Computed values

Formula	System	Method	Remark	Result
a-SiO2 (4.1 OH/nm²)	band of the O-H stretch of hydrogen-bonded OH bonded to Si (the lower in wavenumber of 2 such; one mode per cell) at the reacting site before the step O-H* + SiMe2(NMe2)2 → O-SiMe(NMe2)2* + CH4, 1.5 nm² cell	PBEsol	not checked against measurements; one small patch, and a learned potential made the glass; rough, from few k-points	infrared intensity per cell, sum of the two in-plane polarizations 2600 km/mol
amorphous InGaZnO4	Ga atom (bonded to 4 O; 3.03 Å from the defect) at an O vacancy (charge 0; the missing O was bonded to 2 In and 1 Ga; nearest metals In at 1.9 Å, In at 1.9 Å, Ga at 3.0 Å, In at 3.1 Å and Ga at 3.5 Å)	r2SCAN	not checked against measurements; a learned potential made the glass; with the core hole its sign may differ	Ga 1s binding energy shift in the initial-state approximation, relative to the Ga mean in the pristine film 0.38 eV; initial-state gallium 1s core-electron binding energy minus that of the same atom without the defect 0.53 eV